Simulation summary

Formula	Space group	System	Theory	Remark	Specific surface energy [J m⁻²]
Ta₂WCN₂(010) surface	Amm2, No. 38	5.8 Å thin film	GGA-PBEsol	-	3.64
Ga₂CO(112̄0) surface	P3m1, No. 156	6.7 Å thin film	PBE+D3(BJ)	doubtful: it includes the strain energy of another functional's geometry	1.34